Calculated properties

- tetragonal Ti2ZnBi in I4/mmm, #139: r2SCAN G-modulus 17 GPa, Young's modulus E 46 GPa
- cubic titanium orthosilicate in F-43m, #216: r2SCAN G-modulus 28 GPa, Young's modulus E 77 GPa
- hexagonal ErCuO2 in P6_3/mmc, #194: r2SCAN G-modulus 38 GPa, Young's modulus E 105 GPa
- monoclinic NaAgAu2Ti2O6 in C2/m, #12: r2SCAN G-modulus 47 GPa, Young's modulus E 125 GPa
- tetragonal Mg2InVN4 in I-42m, #121: r²SCAN+rVV10 G-modulus 66 GPa, Young's modulus E 172 GPa
- trigonal magnesium tantalate in P321, #150: r2SCAN G-modulus 114 GPa, Young's modulus E 290 GPa
- trigonal Ge3Se2S in P3m1, #156: r²SCAN+rVV10 G-modulus 27 GPa, Young's modulus E 66 GPa
- orthorhombic Li2SrBr4 in Cmc2_1, #36: r2SCAN G-modulus 13 GPa, Young's modulus E 33 GPa
- cubic Ba3GeO in Im-3, #204: r²SCAN+rVV10 G-modulus 25 GPa, Young's modulus E 63 GPa
- α-magnesium pyrovanadate: r2SCAN G-modulus 57 GPa, Young's modulus E 143 GPa
- tetragonal Ca2Pd3O5 in P4_2/nmc, #137: r2SCAN G-modulus 56 GPa, Young's modulus E 150 GPa
- trigonal Se2S7 in P3_1, #144: r²SCAN+rVV10 G-modulus 4 GPa, Young's modulus E 10 GPa